With r2SCAN+rVV10, we obtain for Sr₄O₃ [R3̄m, No. 166] a formation enthalpy of -2.54 eV/atom. Calculations on CdSb2Se2S2 [C2/m] with r2SCAN+D4 yield a formation enthalpy of -0.43 eV/atom. With DFT (r2SCAN), we obtain for Ag₃B₅O₉ [P6̄m2, No. 187] a formation enthalpy of -1.70 eV/atom. Calculations on alpha-MnSe [Fm3̄m, No. 225] with r2SCAN+U yield a formation enthalpy of -0.92 eV/atom. Experiment gives it a formation enthalpy of -178 kJ/mol, or -0.922 eV/atom.